Calculated properties

compound, system, functional, remark, result
TiO2 in the rutile structure with Si occupying 1 of the Ti sites in 8 formula units, "(110) film at +2% biaxial strain, space group C2, the ideal rutile cell's axes a ≤ b, single domain at 0 K and fixed strain", r2SCAN+rVV10 with PBEsol's Born charges and ε∞, "this method missed its lab check; functionals disagree on how polar it is; for one orientation of the dopants; the cell is polar, so this may be a frozen ferroelectric's response; undoped rutile TiO2 comes out much too soft", avg. static dielectric constant κ 183; static out-of-plane permittivity 100; static εr (E ∥ a) 110; static κ along the b axis 110; static permittivity εc 329
HfO2 in the tetragonal P42/nmc phase with 3.12% titanium substitution on the cation sublattice, "stress-free, Hf31TiO64 SQS supercell, one configuration", r2SCAN+rVV10, this method missed its lab check; functionals disagree widely, mean static dielectric constant at fixed strain 74.5; minimum principal value of the static relative permittivity tensor at fixed strain 17.2; intermediate principal static dielectric constant at constant strain 101.5; largest principal static dielectric constant at fixed strain 104.8
tetragonal (P42/nmc) HfO2 with Pb on 3.12% of the cation sites and compensating vacancies on 1.56% of the O sites, "stress-free, one quasi-random Hf31PbO63 cell", r2SCAN+rVV10, "this method missed its lab check; the tetragonal cell is distorted, and is tetragonal only on average", mean static dielectric constant at fixed strain 28.0; minimum principal value of the static relative permittivity tensor at fixed strain 22.6; intermediate principal static dielectric constant at constant strain 30.3; largest principal static dielectric constant at fixed strain 31.2
"La-substituted polar orthorhombic HfO2 with La on 6.25% of cation sites, having compensating vacancies on 1.56% and uncompensated vacancies on 3.12% of its O sites", "stress-free, Hf30La2O61 SQS supercell, one configuration", r²SCAN, not checked against measurements, "mean static dielectric constant at fixed strain 23.2; mean high-frequency relative permittivity 5.23; static dielectric tensor component ε11 at fixed strain, with 1 along the long axis a 20.2; static relative permittivity εr along the b axis at constant strain 24.7; static dielectric constant along the polar c axis at fixed strain 24.7"
polar orthorhombic (Pca21) Hf0.5Zr0.5O2 with Y on 6.25% of the cation sites and Ta on 6.25% of the cation sites, "stress-free, Hf14Zr14Y2Ta2O64 SQS supercell, one configuration", HSE, -, "mean static dielectric constant at fixed strain 23.3; static dielectric tensor component ε11 at fixed strain, with 1 along the long axis a 20.2; static relative permittivity εr along the b axis at constant strain 25.5; static dielectric constant along the polar c axis at fixed strain 24.3"
polar Pca2₁ phase of ZrO2 with 6.25 cat.% Ce, "(001) growth plane, +2% biaxial strain, disorder represented by a single quasi-random Zr30Ce2O64 supercell", r²SCAN, not checked against measurements, "mean static dielectric constant at fixed strain 30.1; film k value (static, out-of-plane, fixed strain) 32.0; mean high-frequency relative permittivity 5.15; static dielectric tensor component ε11 at fixed strain, with 1 along the long axis a 23.6; static relative permittivity εr along the b axis at constant strain 34.7; static dielectric constant along the polar c axis at fixed strain 32.0"
monoclinic (P21/c) ZrO2 with Sc on 12.5% of the cation sites and Ta on 12.5% of the cation sites, "stress-free, one quasi-random Zr24Sc4Ta4O64 cell", r2SCAN+rVV10, -, mean static dielectric constant at fixed strain 20.2; minimum principal value of the static relative permittivity tensor at fixed strain 16.3; intermediate principal static dielectric constant at constant strain 21.3; largest principal static dielectric constant at fixed strain 23.1
P42/nmc-phase ZrO2 whose cation sites are 6.25% Y and whose anion sites are 3.12% F, "stress-free, Zr30Y2O62F2 SQS supercell, one configuration", r²SCAN, the same calculation in r2SCAN+rVV10 missed its lab check, mean static dielectric constant at fixed strain 57.4; minimum principal value of the static relative permittivity tensor at fixed strain 18.8; intermediate principal static dielectric constant at constant strain 73.3; largest principal static dielectric constant at fixed strain 80.1
rutile-type TiO2–HfO2 superlattice with (100) interfaces, "3 and 1 cation planes in turn, stress-free, space group P2, the ideal rutile cell's axes, single domain at 0 K and fixed strain", GGA-PBEsol, "the same calculation in r2SCAN+rVV10 missed its lab check; the cell is polar, so this may be a frozen ferroelectric's response; undoped rutile TiO2 comes out much too soft", avg. static dielectric constant κ 68.7; total (electronic + ionic) out-of-plane dielectric constant 63.9; static εr (E ∥ a) 63.9; static κ along the b axis 72.2; static permittivity εc 70.1
monoclinic (P21/c) HfO2, "clamped to the polar phase's (011) plane at 0% biaxial strain, in its own lowest orientation", r2SCAN+rVV10, not checked against measurements, "mean static dielectric constant at fixed strain 22.7; static permittivity normal to the film (at fixed strain, with its long axis at about 45° to the film's normal, its twofold axis in the film's plane and the normal within its acute angle) 18.3; mean high-frequency relative permittivity 4.58; minimum principal value of the static relative permittivity tensor at fixed strain 15.6; intermediate principal static dielectric constant at constant strain 23.9; largest principal static dielectric constant at fixed strain 28.5"
"cation-anion co-doped m-HfO2 (P21/c), Nb on 3.12% of cation sites, N on 1.56% of anion sites", "stress-free, Hf31NbO63N SQS supercell, one configuration", HSE, -, mean static dielectric constant at fixed strain 17.5; minimum principal value of the static relative permittivity tensor at fixed strain 14.4; intermediate principal static dielectric constant at constant strain 18.3; largest principal static dielectric constant at fixed strain 19.8
rutile TiO2 supercell (8 formula units) containing 1 oxygen vacancy and 2 Al substituting for Ti, "lowest arrangement found, (101) film strained 50% of the way to the lattice of MoO2, space group P1, the ideal rutile cell's axes, single domain at 0 K and fixed strain", DFT-LDA, the same calculation in r2SCAN+rVV10 missed its lab check; undoped rutile TiO2 comes out much too soft, avg. static dielectric constant κ 45.6; static out-of-plane permittivity 61.8; static εr (E ∥ a) 27.4; static κ along the b axis 29.5; static permittivity εc 79.8
tetragonal (P42/nmc) HfO2 with uncompensated vacancies on 3.12% of the O sites, "clamped to the polar phase's (111) plane at -2% biaxial strain, in its own lowest orientation, Hf32O62 cell", r2SCAN+rVV10, "this method missed its lab check; the tetragonal cell is distorted, and is tetragonal only on average", "mean static dielectric constant at fixed strain 22.2; zero-frequency out-of-plane permittivity, strain-clamped, with the fourfold axis roughly 55° from the film normal 18.5; minimum principal value of the static relative permittivity tensor at fixed strain 15.9; intermediate principal static dielectric constant at constant strain 21.2; largest principal static dielectric constant at fixed strain 29.4"
rutile-type TiO2, "(111) film at -3% biaxial strain, space group Cm, the ideal rutile cell's axes a ≤ b, single domain at 0 K and fixed strain", GGA-PBEsol, "the same calculation in r2SCAN+rVV10 missed its lab check; functionals disagree over twofold along one direction; functionals disagree on how polar it is; the cell is polar, so this may be a frozen ferroelectric's response; undoped rutile TiO2 comes out much too soft", avg. static dielectric constant κ 125; static out-of-plane permittivity 150; static εr (E ∥ a) 112; static κ along the b axis 112; static permittivity εc 151
polar orthorhombic (Pca21) ZrO2 with Ti on 6.25% of the cation sites, "(111) film at -2% biaxial strain, one quasi-random Zr30Ti2O64 cell", r2SCAN+rVV10, not checked against measurements, "mean static dielectric constant at fixed strain 25.4; film k value (static, out-of-plane, fixed strain) 26.9; mean high-frequency relative permittivity 5.19; static dielectric tensor component ε11 at fixed strain, with 1 along the long axis a 21.7; static relative permittivity εr along the b axis at constant strain 26.7; static dielectric constant along the polar c axis at fixed strain 27.7"
polar Pca2₁ Hf0.5Zr0.5O2 containing Sr on 3.12% of cation sites together with compensating O-site vacancies on 1.56% of O sites, "(111) growth plane, +2% biaxial strain, disorder represented by a single quasi-random Zr16Hf15SrO63 supercell", r2SCAN+rVV10, not checked against measurements, "mean static dielectric constant at fixed strain 25.6; film k value (static, out-of-plane, fixed strain) 24.4; mean high-frequency relative permittivity 4.83; static dielectric tensor component ε11 at fixed strain, with 1 along the long axis a 21.7; static relative permittivity εr along the b axis at constant strain 27.1; static dielectric constant along the polar c axis at fixed strain 28.2"
yttrium- and scandium-doped Pca2_1 Hf0.5Zr0.5O2 with the two dopants on 6.25% and 6.25% of the cation sites respectively and 3.12% of the O sites vacant for charge compensation, "stress-free, Hf14Zr14Y2Sc2O62 SQS supercell, one configuration", r²SCAN, the polar phase is strongly distorted, "mean static dielectric constant at fixed strain 36.6; static dielectric tensor component ε11 at fixed strain, with 1 along the long axis a 21.2; static relative permittivity εr along the b axis at constant strain 29.4; static dielectric constant along the polar c axis at fixed strain 59.1"
"HfO2 (polar orthorhombic, Pca2_1) with Si on 6.25% of cation sites, dopants filling adjacent cation planes in turn, the planes perpendicular to the orthorhombic c axis of the polar phase", "supercell of Hf30Si2O64, σij = 0 for all components", r²SCAN, -, "mean static dielectric constant at fixed strain 22.7; static dielectric tensor component ε11 at fixed strain, with 1 along the long axis a 18.5; static relative permittivity εr along the b axis at constant strain 24.3; static dielectric constant along the polar c axis at fixed strain 25.4"
monoclinic (P21/c) HfO2 with Ca on 6.25% of the cation sites and compensating vacancies on 3.12% of the O sites, "clamped to the polar phase's (001) plane at 0% biaxial strain, in its own lowest orientation, one quasi-random Hf30Ca2O62 cell", r²SCAN, not checked against measurements, "mean static dielectric constant at fixed strain 17.3; ε⊥ at constant strain (long axis ∥ film normal, twofold axis in the film plane) 15.1; mean high-frequency relative permittivity 4.45; minimum principal value of the static relative permittivity tensor at fixed strain 14.7; intermediate principal static dielectric constant at constant strain 18.2; largest principal static dielectric constant at fixed strain 18.9"
m-phase Hf0.5Zr0.5O2 (P21/c) with a germanium content of 6.25% of all cations, "film constrained in plane to the (111) net of the polar phase, biaxially strained by 0%, own lowest-energy orientation, alloy modeled by one Hf15Zr15Ge2O64 SQS", GGA-PBEsol, not checked against measurements; the monoclinic phase is strongly distorted, "mean static dielectric constant at fixed strain 26.7; static relative permittivity perpendicular to the film, strain fixed, long axis ~55° and twofold axis ~55° from the normal, normal in its acute angle 22.8; mean high-frequency relative permittivity 5.11; minimum principal value of the static relative permittivity tensor at fixed strain 17.5; intermediate principal static dielectric constant at constant strain 24.8; largest principal static dielectric constant at fixed strain 37.7"
"Tb-doped m-HfO2 (P21/c), 12.5 cat% Tb, with 3.12% compensating O vacancies", "stress-free, Hf28Tb4O62 SQS supercell, one configuration", r2SCAN+rVV10, -, mean static dielectric constant at fixed strain 17.2; minimum principal value of the static relative permittivity tensor at fixed strain 14.8; intermediate principal static dielectric constant at constant strain 17.7; largest principal static dielectric constant at fixed strain 19.1
rutile-type TiO2, "(110) film strained 25% of the way to the lattice of WO2, space group Imma, the ideal rutile cell's axes a ≤ b, single domain at 0 K and fixed strain", GGA-PBEsol, the same calculation in r2SCAN+rVV10 missed its lab check; undoped rutile TiO2 comes out much too soft, avg. static dielectric constant κ 207; static out-of-plane permittivity 170; static εr (E ∥ a) 152; static κ along the b axis 152; static permittivity εc 318
perovskite SrTiO3 with 1 Sc substituting for Ti and 1 H interstitial per 4 formula units, "stress-free P1 cell, most stable ordering found, pseudocubic frame with a ≤ b ≤ c, single-domain state at 0 K, strain held fixed", GGA-PBEsol, "the same calculation in r2SCAN+rVV10 missed its lab check; a very soft mode makes the permittivity uncertain along one axis; functionals disagree over twofold along one direction; the cell is polar, so this may be a frozen ferroelectric's response; omits the quantum motion that keeps real SrTiO3 non-polar", avg. static dielectric constant κ 150; static εr (E ∥ a) 68.1; static κ along the b axis 346; static permittivity εc 35.7
rutile TiO2 with 1 Mg for Ti and 1 O vacancy in 8 formula units, "lowest arrangement found, (110) film at +2% biaxial strain, space group P1, the ideal rutile cell's axes a ≤ b, single domain at 0 K and fixed strain", r2SCAN+rVV10 with PBEsol's Born charges and ε∞, "this method missed its lab check; for one orientation of the dopants; the cell is polar, so this may be a frozen ferroelectric's response; undoped rutile TiO2 comes out much too soft", avg. static dielectric constant κ 108; static out-of-plane permittivity 49.3; static εr (E ∥ a) 52.5; static κ along the b axis 59.5; static permittivity εc 211
perovskite SrTiO3 with 3 Sr replaced by Ba in a supercell of 4 formula units, "lowest arrangement found, (001) film at -1% biaxial strain, space group Pm, pseudocubic axes a ≤ b, single domain at 0 K and fixed strain", r2SCAN+rVV10 with PBEsol's Born charges and ε∞, "this method missed its lab check; functionals give different space groups; for one orientation of the dopants; the cell is polar, so this may be a frozen ferroelectric's response; omits the quantum motion that keeps real SrTiO3 non-polar", avg. static dielectric constant κ 224; static out-of-plane permittivity 34.9; static εr (E ∥ a) 319; static κ along the b axis 319; static permittivity εc 34.8
"Sr-doped m-HfO2 (P21/c), 3.12 cat% Sr, with 1.56% compensating O vacancies", "film constrained in plane to the (111) net of the polar phase, biaxially strained by -2%, own lowest-energy orientation, alloy modeled by one Hf31SrO63 SQS", GGA-PBEsol, not checked against measurements; the monoclinic phase is strongly distorted, "mean static dielectric constant at fixed strain 22.3; static relative permittivity perpendicular to the film, strain fixed, long axis ~55° and twofold axis ~55° from the normal, normal in its acute angle 22.0; mean high-frequency relative permittivity 4.90; minimum principal value of the static relative permittivity tensor at fixed strain 16.2; intermediate principal static dielectric constant at constant strain 22.1; largest principal static dielectric constant at fixed strain 28.6"
m-phase Hf0.5Zr0.5O2 (P21/c) containing barium at 6.25% and tantalum at 12.5% of all cations, "stress-free, Hf13Zr13Ta4Ba2O64 SQS supercell, one configuration", GGA-PBEsol, -, mean static dielectric constant at fixed strain 21.9; minimum principal value of the static relative permittivity tensor at fixed strain 17.6; intermediate principal static dielectric constant at constant strain 23.4; largest principal static dielectric constant at fixed strain 24.8
"Y-substituted polar orthorhombic ZrO2 with Y on 6.25% of cation sites, having compensating vacancies on 1.56% and uncompensated vacancies on 1.56% of its O sites", "stress-free, Zr30Y2O62 SQS supercell, one configuration", DFT-LDA, not checked against measurements, "mean static dielectric constant at fixed strain 26.1; mean high-frequency relative permittivity 5.67; static dielectric tensor component ε11 at fixed strain, with 1 along the long axis a 21.4; static relative permittivity εr along the b axis at constant strain 26.8; static dielectric constant along the polar c axis at fixed strain 30.1"
"ZrO2 in the monoclinic P21/c structure, Si content 3.12% of cation sites, uncompensated oxygen-vacancy content 3.12% of oxygen sites", "stress-free, Zr31SiO62 SQS supercell, one configuration", r2SCAN+rVV10, not checked against measurements, mean static dielectric constant at fixed strain 20.3; mean high-frequency relative permittivity 5.31; minimum principal value of the static relative permittivity tensor at fixed strain 17.2; intermediate principal static dielectric constant at constant strain 20.4; largest principal static dielectric constant at fixed strain 23.2
m-phase ZrO2 (P21/c) containing lutetium at 6.25% and niobium at 6.25% of all cations, "stress-free, Zr28Lu2Nb2O64 SQS supercell, one configuration", DFT-LDA, -, mean static dielectric constant at fixed strain 20.1; minimum principal value of the static relative permittivity tensor at fixed strain 16.2; intermediate principal static dielectric constant at constant strain 21.1; largest principal static dielectric constant at fixed strain 23.0
polar orthorhombic (Pca21) ZrO2 with Ga on 6.25% of the cation sites and F on 3.12% of the anion sites, "stress-free, one quasi-random Zr30Ga2O62F2 cell", HSE, -, "mean static dielectric constant at fixed strain 24.7; static dielectric tensor component ε11 at fixed strain, with 1 along the long axis a 20.5; static relative permittivity εr along the b axis at constant strain 26.5; static dielectric constant along the polar c axis at fixed strain 27.2"
polar Pca2₁ Hf0.5Zr0.5O2 containing Ba on 3.12% of cation sites together with compensating O-site vacancies on 1.56% of O sites, "(111) growth plane, -3% biaxial strain, disorder represented by a single quasi-random Zr16Hf15BaO63 supercell", r²SCAN, not checked against measurements, "mean static dielectric constant at fixed strain 23.0; film k value (static, out-of-plane, fixed strain) 25.0; mean high-frequency relative permittivity 4.88; static dielectric tensor component ε11 at fixed strain, with 1 along the long axis a 19.6; static relative permittivity εr along the b axis at constant strain 23.0; static dielectric constant along the polar c axis at fixed strain 26.3"